Compound, Space group, Case, Functional, Remark, Result
MnGa2, P6/mmm, -, DFT (PBEsol), -, density of states N(E) averaged over approximately EF ± 0.4 eV 0.718 states/eV per atom; largest normal-mode wavenumber at the simulation cell's Brillouin-zone center 254.7 cm⁻¹; highest spin moment of any atom 3.266 μB
SnPbSi₂, "R3m, #160", -, SCAN+rVV10, -, density of states N(E) averaged over approximately EF ± 0.4 eV 0.201 states/eV per atom
Ca3LaFe4C4, I4mm, -0.5% biaxial strain in the (100) plane, optB88-vdW, -, density of states N(E) averaged over approximately EF ± 0.4 eV 0.774 states/eV per atom
HgAu5Cu2, I4/mmm, -, hybrid DFT (HSE06), -, density of states N(E) averaged over approximately EF ± 0.4 eV 0.248 states/eV per atom; largest normal-mode wavenumber at the simulation cell's Brillouin-zone center 169.6 cm⁻¹
SnPb₃, "Pm3̄m, #221", -, WC, -, density of states N(E) averaged over approximately EF ± 0.4 eV 0.485 states/eV per atom
CsCl-type VRu, -, -, DFT (PBEsol), -, density of states N(E) averaged over approximately EF ± 0.4 eV 1.618 states/eV per atom
ordered NbZr₀.₅Ti₀.₅S₂Se₂, "C2/m, #12", -, r2SCAN+D3(BJ)-ATM, -, density of states N(E) averaged over approximately EF ± 0.4 eV 0.473 states/eV per atom
Hf₃NbAl₂, "C2/m, #12", -, rev-vdW-DF2, -, density of states N(E) averaged over approximately EF ± 0.4 eV 0.806 states/eV per atom
Pb₄S₇O, "P1, #1", -, DFT (r2SCAN), -, density of states N(E) averaged over approximately EF ± 0.4 eV 0.354 states/eV per atom
NiSbAs, "P2₁/c, #14", -, optB88-vdW, -, density of states N(E) averaged over approximately EF ± 0.4 eV 0.403 states/eV per atom
Ni5Si, Cmmm, -, AM05, -, density of states N(E) averaged over approximately EF ± 0.4 eV 1.161 states/eV per atom; spin polarization near EF -15.73 %; highest spin moment of any atom 0.182 μB
VGa, "P2₁/m, #11", -, DFT (r2SCAN), -, density of states N(E) averaged over approximately EF ± 0.4 eV 0.543 states/eV per atom
ordered Mg₂.₅Cd₀.₅Zn₂Sn, "I4/mmm, #139", +1.6% biaxial strain in the (001) plane, r2SCAN+D3(BJ), -, density of states N(E) averaged over approximately EF ± 0.4 eV 0.322 states/eV per atom; strain-induced change in total energy 1.637 meV/atom; average in-plane stress (tensile positive) 1.326 GPa
Mg₄Cu₃AgSb₄, "P4̄3m, #215", -, DFT (LDA), -, density of states N(E) averaged over approximately EF ± 0.4 eV 0.126 states/eV per atom; ΔE_mix vs. F4̄3m MgAgSb and F4̄3m MgCuSb 5.363 meV/atom
ZrPdAg, "I4mm, #107", -, DFT (PBEsol), -, density of states N(E) averaged over approximately EF ± 0.4 eV 0.485 states/eV per atom
FeIr3, P63/mmc, -, AM05, not the ground state, density of states N(E) averaged over approximately EF ± 0.4 eV 1.137 states/eV per atom; spin polarization near EF 38.44 %; highest spin moment of any atom 2.606 μB
Ti₄NbMo₃C₄, "R3m, #160", -, BEEF-vdW, -, density of states N(E) averaged over approximately EF ± 0.4 eV 0.831 states/eV per atom
W₃Zn₂CdIn₆, "Fmmm, #69", -, hybrid DFT (HSE06), -, density of states N(E) averaged over approximately EF ± 0.4 eV 0.098 states/eV per atom
ZrSc2Pt3Pd3In3, Imm2, -1% biaxial strain in the (100) plane, DFT (r2SCAN), -, density of states N(E) averaged over approximately EF ± 0.4 eV 0.483 states/eV per atom; strain-induced change in total energy 2.561 meV/atom; average in-plane stress (tensile positive) -2.404 GPa
Mg2IrCu3, R-3m, -, HISS, -, density of states N(E) averaged over approximately EF ± 0.4 eV 0.290 states/eV per atom
Y₄PbGe₇, "Cm, #8", -, optB88-vdW, doubtful, density of states N(E) averaged over approximately EF ± 0.4 eV 0.444 states/eV per atom
WRu₃Ga₂, "P4/mmm, #123", -, DFT (LDA), -, density of states N(E) averaged over approximately EF ± 0.4 eV 0.586 states/eV per atom
HfTaPt10, C2/m, -2% biaxial strain in the (001) plane, DFT (PBEsol), -, density of states N(E) averaged over approximately EF ± 0.4 eV 0.727 states/eV per atom; average in-plane stress (tensile positive) -7.078 GPa
Rh2PdAuNi4Ge4, I4mm, +0.8% biaxial strain in the (001) plane, v2-sregTM, -, density of states N(E) averaged over approximately EF ± 0.4 eV 0.330 states/eV per atom